First-principles data

β-gallium sesquioxide, Pd_{Ga} center, octahedral Ga site, +1 charge state, free-carrier scattering neglected, defect concentration 1×10²⁰ cm⁻³, directionally averaged by HSE06 (partly with r2SCAN force constants) + T-matrix and Boltzmann transport (remark: the same calculation in r2SCAN missed its lab check on dopants that give free carriers) → LTC at room temperature with the defect modelled solely by its mass difference ΔM 15.8 W/(m K)
(111) surface of silicon with every outermost atom terminated by a single hydrogen atom, etch step (*Si)3Si(OCH3) + HF(g) → (*Si)2SiF(OCH3) + *SiH (HF breaking the Si-Si back bond), computational cell spanning 1.15 nm² in the surface plane by HSE06-D3(BJ)//r2SCAN+rVV10 with a CCSD(T) cluster correction (remark: not checked against measurements) → adsorption energy ΔE_ads of the unreacted species (more negative = more strongly bound) -0.37 eV, product energy minus the sum of the isolated reactant energies -0.45 eV
SiO2 on Si(110), Si dangling bond (backed by three Si, a centre of the Pb family) near the interface, 0.9 Å into the Si from interface 1, total charge 0, reaction: Si• + HF → Si-F + H by HSE (remark: one path at one site in one model; not checked against measurements) → reaction energy ΔE_r with non-interacting reactants and non-interacting products 0.33 eV
Ge(111):Cl (1 ML Cl on the top Ge atoms) after adsorption of 14.4 O per nm², reaction 1/2 O2(g) → O(surface), simulation cell with a 1.25 nm² cross-section parallel to the surface by r2SCAN+rVV10 (remark: this method missed its lab check on metals; a rebuilt layer, which a real surface needn't reach) → mean reaction energy between zero coverage and this coverage -2.43 eV, incremental reaction energy, averaged from 7.2 per nm² up to this coverage -2.59 eV